Computed values

Calculations on Cu2InAlOSe3 (P1) with evGW0@r2SCAN yield a calculated band gap of 0.49 eV.